First-principles data

Task: estimate the GGA-PBE result for SrSnO3 in R-3 (on the lattice of CdSnO3).
Answer: electron effective mass m* 0.36 m0

Task: estimate the r²SCAN+D3(BJ) result for ordered InTe0.125S0.125Se0.75 in #160 ((0001) in-plane biaxial strain of -2%).
Answer: electron effective mass m* 0.14 m0

Task: estimate the GGA-PBE result for NaSrLaWO6 in F-43m (remark: doubtful).
Answer: electron effective mass m* 0.71 m0

Task: estimate the GGA-PBE result for H4 Li2 Ni1 in #139 (fixed Li2PdH4 cell).
Answer: electron effective mass m* 0.44 m0

Q: What does r²SCAN give for Cr2 La1 O6 Sc1 in #146 (at a pressure of 5 GPa) (remark: doubtful)?
A: The electron effective mass m* is 1.17 m0.

Q: What does r²SCAN give for cubic CsPbF3 in Pm-3m (+1.5% uniaxial strain along [001])?
A: The electron effective mass m* is 0.45 m0.

Q: What does mBJ give for α-SnCN2H5I3 in #38 (under uniaxial strain of -1.5% in the [010] direction)?
A: The electron effective mass m* is 0.32 m0.

Q: What does RPBE give for ordered GeZr0.5Ti0.5O3 in #107?
A: The electron effective mass m* is 0.44 m0.